Computed values

[r²SCAN] Zn5SeS4 (I-4m2), (1110) surface plane, top layer Zn5SeS4, then Zn5SeS4, from the bulk band edges: VBM depth below vacuum = 6.18 eV
[r²SCAN] ZnP2O6 (Cc), (100) surface plane, top layer O, then O, a half layer of O and P, from the bulk band edges: VBM depth below vacuum = 10.65 eV
[r²SCAN] half-Heusler RhTiSb, (111) surface plane, top layer Ti, then Rh, from the bulk band edges: VBM depth below vacuum = 3.88 eV
[HSE06] β-V2Mn2O7 (C2/m), (010) surface plane, top layer Mn, then 2 O, from the bulk band edges: VBM depth below vacuum = 6.25 eV; vs measured: V2Mn2O7 (phase not stated): ionisation energy = 5.5 eV (film, UPS)
[HSE06] VBa3O5 (I4/mcm), (110) surface plane, top layer 2 O, then Ba2V2O4, from the bulk band edges: VBM depth below vacuum = 4.42 eV
[r²SCAN] PtY2BaO5 (P4/mbm), (101) surface plane, top layer Y, then O, from the bulk band edges: VBM depth below vacuum = 4.28 eV
[r²SCAN] tetragonal ZrSrO3 (I4/mcm), (001) surface plane, top layer SrO, then ZrO2, from the bulk band edges: VBM depth below vacuum = 4.41 eV
[r²SCAN] Ga2CuAgSe4 (I-4), (101) surface plane, top layer Se, then Ga, Se and Ga, from the bulk band edges: VBM depth below vacuum = 5.35 eV
[r²SCAN] YLa3O6 (Ia-3), (110) surface plane, top layer LaO3, then 2 La, from the bulk band edges: VBM depth below vacuum = 4.07 eV
[HSE06] MnPO4F (P-1), (100) surface plane, top layer a half layer of Mn, then F, from the bulk band edges: VBM depth below vacuum = 8.94 eV
[r²SCAN+U] CrZnF6 (R-3), (01-12) surface plane, top layer F, then 2 F, from the bulk band edges: VBM depth below vacuum = 9.02 eV
[r²SCAN] Sr2Cu3O4Cl2 (I4/mmm), (103) surface, ending in O2Cl over Sr, from the bulk band edges: VBM depth below vacuum = 4.68 eV
[r²SCAN] TaZnO3 (P-1), (010) surface plane, top layer Ta, then a half layer of O and Zn, from the bulk band edges: VBM depth below vacuum = 6.70 eV
[r²SCAN] GaNaH4 (Cmcm), (010) surface plane, top layer 2 H, then NaGa, from the bulk band edges: VBM depth below vacuum = 6.91 eV
[HSE06] AgBSe2 (I-42d), (101) surface plane, top layer Se, then B, from the bulk band edges: VBM depth below vacuum = 5.95 eV
[HSE06] GaCu2BS4 (I-4), (110) surface plane, top layer CuBS2, then S, from the bulk band edges: VBM depth below vacuum = 6.15 eV
[r²SCAN+rVV10] α-V2O5 (Pmmn), (001) surface plane, top layer O, then V, from the bulk band edges: VBM depth below vacuum = 8.91 eV
[r²SCAN+rVV10] AgGaTeSe (Cc), (110) surface, ending in Te over Ga, from the bulk band edges: VBM depth below vacuum = 5.30 eV
[HSE06] double perovskite Ba2YBiO6 (Fm-3m), (100) surface, ending in YBiO4 over Ba2O2, from the bulk band edges: VBM depth below vacuum = 5.95 eV
[HSE06] AgInTeS (I212121), (101) surface, ending in Te over In, from the bulk band edges: VBM depth below vacuum = 5.80 eV
[r²SCAN] WBi6O12 (R-3), (10-10) surface plane, top layer Bi, then BiO (out of BiO2), a half layer of O, O (out of BiO2) and BiO2, from the bulk band edges: VBM depth below vacuum = 4.76 eV
[r²SCAN+rVV10] Pr4N2Te3 (Pnma), (011) surface plane, top layer Te, then Pr, from the bulk band edges (remark: 4f levels left out): VBM depth below vacuum = 4.57 eV
[HSE06] Li2(BH4)(NH2) (R-3), (02-21) surface, ending in H over 2 H, from the bulk band edges: VBM depth below vacuum = 6.88 eV
[r²SCAN+U] Mn3As2O8 (P2_1/c), (011) surface plane, top layer a half layer of O, then Mn, a half layer of O and As, from the bulk band edges: VBM depth below vacuum = 6.42 eV